ZnInGe [P4/nmm, #129] was studied in HSE06, where its calculated E_gap equals 0.0 eV.
RbGaH4 [F-43m, #216] (+1% biaxial strain in the (111) plane) was studied in r2SCAN+D3(BJ)-ATM, where its total (electronic + ionic) dielectric constant equals 5.